Simulation summary

Crystal & System & Theory & Remark & ²⁷Al Fermi contact coupling A$_{iso}$ [MHz] & ²⁷Al dipolar hyperfine coupling b (A$_{∥}$ = a$_{iso}$ + 2b) [MHz] \\
\hline
aluminum nitride (AlN) & N-site P, charge +1, spin 1/2, about C3v symmetry, nucleus: Al with 3 N at 1.85 to 1.88 Å and 1 P at 2.22 Å, 2.22 Å from the atom with the most spin, mean of 3 alike & HSE & the isotropic part lacks core polarization & -12.3 & 1.56 \\
theta-aluminum oxide & H interstitial, charge 0, spin 1/2, about Cs symmetry, nucleus: Al with 6 O at 1.85 to 2.01 Å, 4.01 Å from the atom with the most spin, mean of 2 alike & r²SCAN on HSE06 geometries & this charge is never the stable one; the isotropic part lacks core polarization & 18.0 & 1.34 \\